* bare GeO2 rutile (110), etch step *Ge + *OH + HBr(g) → *Ge-Br + H2O(g) (HBr turning OH into H2O; once the site has reacted with 1 HBr), 1.07 nm² cell: r2SCAN+rVV10 (remark: not checked against measurements; a better way to the gas may need less; sensitive to the slab's thickness) overall barrier (largest rise from any state to a later one, desorption included) 2.28 eV
* α-quartz SiO2(10-10) with 7.6 × 10¹⁴ vicinal silanols cm⁻², etch step (*O)3SiF + HF(g) + NH3(g) → (*O)2SiF2 + *OH + NH3(g) (HF breaking the Si-O back bond, with NH3 as the proton's relay), 1.31 nm² cell: HSE06-D3(BJ)//r2SCAN+rVV10 with a CCSD(T) cluster correction (remark: r2SCAN+rVV10 missed its lab check on barriers; a better way to the gas may need less; a higher saddle may lie on the way; a proton is already shared or passed in the adsorbed state; the reference surface relaxed to a lower form) overall barrier (largest rise from any state to a later one, desorption included) 2.03 eV
* hydroxylated α-Al2O3(0001) slab carrying 15.3 bridging OH groups per square nanometre, reaction O-H* + Al(OMe)3 → O-Al(OMe)2* + MeOH (first ligand exchange), 1.37 nm² cell: RPBE//r2SCAN+rVV10 (remark: r2SCAN+rVV10 missed its lab check on barriers; the path ends above the lowest product, and the step's own rise may be far lower) overall barrier (largest rise from any state to a later one, desorption included) 0.63 eV
* O diffusion into the stepped Ir(211) surface, the most weakly bound atom of an adsorbed layer of 15.1 O atoms/nm² (11 per cell), with the others left on the surface, from its most stable site on the surface to that up to 2.15 Å deep: BEEF-vdW on rescaled rev-vdW-DF2 geometries (remark: not checked against measurements) overall barrier (without zero-point energy) 2.20 eV
* α-AlF3(01-12) at the hexacoordinated surface site, ligand transfer F* + SiHCl(CH3)2 → Cl* + SiHF(CH3)2, which hands Cl to a top Al atom (originally bonded to 6 F), 1.92 nm² cell: RPBE//r2SCAN+rVV10 (remark: r2SCAN+rVV10 missed its lab check on barriers; a lower path may exist; a more strongly bound state lies off this path; the barrier may be largely the molecule's release from another site; the saddle may be that of another motion) overall barrier (largest rise from any state to a later one, desorption included) 0.87 eV
* a-HfO2 surface, F surface density 6.7 nm⁻², ligand transfer F* + BBr3 → Br* + BFBr2, which hands Br to a top Hf atom (originally bonded to 5 F and 1 O), 1.19 nm² cell: HSE06-D3(BJ)//r2SCAN+rVV10 (remark: r2SCAN+rVV10 missed its lab check on barriers; a more strongly bound state lies off this path; no saddle was found; one patch of a glass that a learned potential made; the surface is metastable, as it has a lower form) overall barrier (largest rise from any state to a later one, desorption included) 1.01 eV
* outward diffusion of N at the ferromagnetic Co(0001) surface, the most weakly bound atom of an adsorbed layer of 10.5 N atoms/nm² (5 per cell), with the others left on the surface, from its most stable site 2.15 to 4.3 Å deep to that up to 2.15 Å deep: rev-vdW-DF2 (remark: not checked against measurements) overall barrier (without zero-point energy) 1.29 eV, zero-point correction to the barrier -0.02 eV, rate prefactor (300 °C) 7.5e+12 s⁻¹
* Rh(111) with a terrace F density of 1.0 per nm², etch step *RhF3 + *F → RhF4(g) (the Rh is an adatom, and takes F from the terrace), 0.99 nm² cell: rev-vdW-DF2//r2SCAN+rVV10 (remark: not checked against measurements; a higher saddle may lie on the way; its electronic state is in doubt; r2SCAN+rVV10's magnetism here may be an artefact; the open-shell product is less sure) overall barrier (largest rise from any state to a later one, desorption included) 3.75 eV
* outward diffusion of Cl at the Al-terminated θ-CuAl2(001) surface, 1.4 Cl atoms/nm², from its most stable site 2.15 to 5 Å deep to that up to 2.15 Å deep: rev-vdW-DF2 (remark: not checked against measurements; metastable, as a structure with a displaced host atom lies lower) overall barrier (without zero-point energy) 0.64 eV, zero-point correction to the barrier -0.01 eV, rate prefactor (300 °C) 4.4e+12 s⁻¹
* β-Si3N4(0001) surface with 6.0 NH2/nm² and 6.0 NH/nm², reaction N-H* + Mg(EtCp)2 → N-Mg(EtCp)* + EtCpH (first ligand exchange), 1.50 nm² cell: r2SCAN+rVV10 (remark: this method missed its lab check on barriers; includes a rearrangement after desorption) overall barrier (largest rise from any state to a later one, desorption included) 1.25 eV
* GaN (0001) growth surface, 2×2, with N adatoms and H surface coverage, reaction NH2(g) + H* → NH3(g) (abstraction by a radical) at a surface N adatom, 1.05 nm² cell: r2SCAN+rVV10 (remark: this method missed its lab check on barriers; the products lie above the transition state; the saddle covers only part of the step; the saddle may be that of another motion; the surface has already gained unpaired spins) overall barrier (largest rise from any state to a later one, desorption included) 1.78 eV
* (10-10) surface of fluorinated wurtzite-type ZnO, 11.9 F atoms/nm², ligand transfer F* + Al(CH3)3 → CH3* + AlF(CH3)2, which hands CH3 to a top Zn atom (originally bonded to 4 F and 1 O), 1.34 nm² cell: RPBE//r2SCAN+rVV10 (remark: r2SCAN+rVV10 missed its lab check on barriers; a higher saddle may lie on the way; a lower path may exist; a more strongly bound state lies off this path; the saddle may be that of another motion; the surface is metastable, as it has a lower form) overall barrier (largest rise from any state to a later one, desorption included) 0.37 eV
* inward migration of atomic sulfur at the (0001) surface of ruthenium, 1.7 S atoms/nm², from its most stable site on the surface to that 2.15 to 4.3 Å deep: BEEF-vdW on rescaled rev-vdW-DF2 geometries (remark: not checked against measurements; the saddle leads to a state with a displaced host atom) overall barrier (without zero-point energy) 6.45 eV
* LaF3(0001), ligand transfer F* + Al(CH3)3 → CH3* + AlF(CH3)2, which hands CH3 to a top La atom (originally bonded to 9 F; already with 1 CH3 in place of as many F), 1.33 nm² cell: rev-vdW-DF2//r2SCAN+rVV10 (remark: r2SCAN+rVV10 missed its lab check on barriers; a higher saddle may lie on the way; a lower path may exist; the ligand ends on another atom) overall barrier (largest rise from any state to a later one, desorption included) 2.01 eV
* 5-coordinated surface site of GaF3 (01-12), ligand transfer F* + SOCl2 → Cl* + SOFCl, which hands Cl to a top Ga atom (originally bonded to 5 F), 2.01 nm² cell: RPBE//r2SCAN+rVV10 (remark: r2SCAN+rVV10 missed its lab check on barriers; a more strongly bound state lies off this path; the barrier may be largely the molecule's release from another site; the ligand ends on another atom) overall barrier (largest rise from any state to a later one, desorption included) 0.89 eV
* inward diffusion of F at hexagonal MoSi2(10-11) terminated by Si, the most weakly bound atom of an adsorbed layer of 5.6 F atoms/nm² (4 per cell), with the others left on the surface, from its most stable site on the surface to that up to 2.15 Å deep: r2SCAN+rVV10 on rescaled rev-vdW-DF2 geometries (remark: not checked against measurements; the saddle leads to a state with another adatom moved) overall barrier (without zero-point energy) 5.13 eV
* Ge(111) terminated with one H per outermost Ge atom, etch step (*Ge)Si(OH)3 + H(g) → *Ge• + SiH(OH)3(g) (H• breaking the last Si-Ge back bond, from the Si side), 1.25 nm² cell: HSE06-D3(BJ)//r2SCAN+rVV10 with a CCSD(T) cluster correction (remark: this method missed its lab check on barriers; no saddle was found; semilocal DFT tends to lower or remove radicals' barriers) overall barrier (largest rise from any state to a later one, desorption included) 0.29 eV
* NiAl(110) surface carrying 4.3 Br atoms per nm² on its terrace, etch step *NiBr + *Br → NiBr2(g) (the Ni is an adatom, and takes Br from the terrace), 0.92 nm² cell: r2SCAN+rVV10 (remark: not checked against measurements; the open-shell product is less sure) overall barrier (largest rise from any state to a later one, desorption included) 2.81 eV
* hydroxylated TiO2(001) (anatase), 4.7 terminal OH nm⁻², etch step *Ti + *OH + HI(g) → *Ti-I + H2O(g) (HI turning OH into H2O), 1.28 nm² cell: r2SCAN+rVV10 (remark: not checked against measurements; a barrierless path may exist; a better way to the gas may need less; a higher saddle may lie on the way; the saddle covers only a later part of the step; the saddle may be that of another motion) overall barrier (largest rise from any state to a later one, desorption included) 1.76 eV
* outward diffusion of F at the Ni-terminated δ-Ni2Si(100) surface, axes b < a < c, the most weakly bound atom of an adsorbed layer of 9.6 F atoms/nm² (5 per cell), with the others left on the surface, from its most stable site up to 2.15 Å deep to that on the surface: r2SCAN+rVV10 on rescaled rev-vdW-DF2 geometries (remark: not checked against measurements; the layer reconstructs the surface, and other reconstructions may be lower; a whole plane shifted sideways, so it may depend on the slab's size; the saddle leads to a state with another adatom moved) overall barrier (without zero-point energy) 0.23 eV
* a-Si2N2O (1.7 NH2 nm⁻², 3.4 OH nm⁻², 3.4 NH nm⁻²), etch step (*O)SiF3 + HCl(g) → *OH + SiClF3(g) (HCl breaking the last Si-O back bond; once the site has reacted with 2 HF; the site also has a dative bond to *NH2), at the Si that starts bonded to F at 1.64, F at 1.64, F at 1.67, N at 1.75 and O at 1.77 Å, whose 1.77 Å bond breaks, 1.18 nm² cell: HSE06-D3(BJ)//r2SCAN+rVV10 (remark: r2SCAN+rVV10 missed its lab check on barriers; a higher saddle may lie on the way; a proton is already shared or passed in the adsorbed state; includes a rearrangement after desorption; its edge-sharing tetrahedra may be unusually reactive; one patch of a glass that a learned potential made; one site of one small amorphous model; other bonds change too; the reference surface relaxed to a lower form; the surface is metastable, as it has a lower form) overall barrier (largest rise from any state to a later one, desorption included) 2.99 eV
* inward diffusion of S at the Si-terminated NiSi2(111) surface, 2.0 S atoms/nm², from its most stable site on the surface to that up to 2.58 Å deep: RPBE on rescaled rev-vdW-DF2 geometries (remark: not checked against measurements; the saddle leads to a state with a displaced host atom) overall barrier (without zero-point energy) 3.91 eV
* inward migration of atomic carbon at the (100) surface of tungsten, 1.2 C atoms/nm², from its most stable site on the surface to that up to 2.15 Å deep: BEEF-vdW on rescaled rev-vdW-DF2 geometries (remark: the same calculation in rev-vdW-DF2 missed its lab check) overall barrier (without zero-point energy) 2.69 eV
* bare SnO2 rutile (110), etch step *OH + *OH → *O + H2O(g) (H2O forming from OH and a neighbouring OH; once the site has reacted with 2 HBr), 1.29 nm² cell: rev-vdW-DF2//r2SCAN+rVV10 (remark: not checked against measurements; a higher saddle may lie on the way; includes a rearrangement after desorption; sensitive to the slab's thickness; the initial surface may have a lower form) overall barrier (largest rise from any state to a later one, desorption included) 2.18 eV